## an isolated pair of neutral Ni and Te atoms, lowest electronic state found, relative to the separate atoms
scalar-relativistic LDA results
remark: not checked against measurements
interaction energy ΔE_int at 0.3 Å: 8960.2 eV
interaction energy ΔE_int at 0.35 Å: 6019.7 eV
interaction energy ΔE_int at 0.4 Å: 4215.6 eV
interaction energy ΔE_int at 0.45 Å: 3013.8 eV
interaction energy ΔE_int at 0.5 Å: 2145.4 eV
interaction energy ΔE_int at 0.6 Å: 1147.3 eV